PET-OMat-S (machine-learned potential) gives CrLi$_{2}$NaO$_{4}$ in I$\bar{4}$2m an atomic volume of 11.8 A^3/atom.
r2SCAN meta-GGA predicts that SnPb$_{4}$S$_{3}$Se$_{2}$ in I4/mmm (at 1 GPa) has a unit cell dimension a of 4.244 Å, a lattice parameter c of 29.95 Å, a density of 7.397 g cm⁻³, an average nearest-neighbor distance of 2.948 Å, a shortest center-to-vertex distance in the Pb coordination polyhedron of 2.926 Å and a longest Pb–X distance (X = first-shell neighbor) of 3.091 Å.